DFT results

Within MACE-MPA-0 (machine-learned potential), ordered ScTa0.5Nb0.5O4 (#3) (50% unlike-species pairs, P2 ordering) is found to have an energy measured from that of the P2 ordering with an unlike-pair fraction of 75% of 43.16 meV per atom.